Simulation summary

At the r2SCAN+rVV10 with HSE06 band edges level, N(Te) in defect chalcopyrite CdAl₂Te₄ (defect formation energy minimized over growth conditions) (remark: further charges may be stable) shows a defect formation energy E^f for a mid-gap Fermi level of 2.57 eV. At the r²SCAN level, a Pt₈In₂As(101) slab in P4/mmm (outermost layer a half-occupied layer of Pt, subsurface Pt and Pt) shows an isotropic surface stress f (tensile positive) of 1.5 N/m. According to r²SCAN, a Ba₂Nb₂O₇(100) slab in Cmc2₁ (outermost layer Ba₂Nb₂O₇, subsurface Ba₂Nb₂O₇) has a surface formation energy of 0.9 J m-2. At the r2SCAN with HSE06 band edges level, Cr(Mg) in Sr₂MgH₆ in P3̄m1 (chemical potentials set by the host's decomposition products) shows a formation energy (charge -2, Fermi level at VBM) of 8.89 eV. According to HSE, Pr(Ba) in BaMg₅Bi₄ in P3̄m1 (remark: 4f levels left out) has an E(+/0) - E_VBM of 0.59 eV and an E_CBM - E(+/0) of 0.00 eV. According to r²SCAN, the (112̄3) face of YAB (YAB) in R32 (outermost layer O, subsurface a half-occupied layer of O, Y (out of YO), a half-occupied layer of B, a half-occupied layer of O, a half-occupied layer of O, AlBO (out of Al₂BO), O (out of 3 O) and O, from the bulk band edges) has an ionisation energy of 7.5 eV. At the r²SCAN level, the (121) surface of La3Au4Ge4 in Immm (ending in Au over Ge) shows a surface formation energy of 0.9 J m-2. At the r2SCAN+rVV10 level, a CuHg₂GaSe₄(110) slab in I4̄2m (outermost layer a half-occupied layer of Hg₂Se₂, subsurface CuGaSe₂) shows a surface formation energy of 0.5 J m-2. According to PBE0, the C(Al)-C(Al) complex in corundum (alumina) (remark: C_Al–C_Al(-4) may not be converged; C_Al–C_Al(-6) may not be converged) has an E(4-/6-) - E_VBM of 7.31 eV. According to r2SCAN+U, a Mn₄OF₆(100) slab in P4₂/nmc (outermost layer Mn₂OF₂, subsurface 2 F, from the bulk band edges) has an EA of 2.2 eV. According to r²SCAN, Mg on Ga's site next to Zn on Ga's site in wurtzite GaN in P63mc has an E(0/-) - E_VBM of 0.16 eV and an E(-/2-) - E_VBM of 0.72 eV. At the r2SCAN with HSE06 band edges level, Bi(In) in Bi₃InMo₂O₁₂ in C2/c (remark: further charges may be stable) shows a ZPL position for electron capture by a center of charge +2 of 2.52 eV, a lattice relaxation energy for electron capture by the +2 charge state of 0.98 eV, an average vibrational quantum for electron capture by a centre of charge +2 of 67 meV, a lower bound on the Huang–Rhys factor S for electron capture in charge state +2 of 14.6, a classical barrier for electron capture by multiphonon emission at a center of charge +2 of 0.61 eV and a photoluminescence peak energy for radiative recombination of a conduction-band electron with the defect in charge state +2 of 1.55 eV.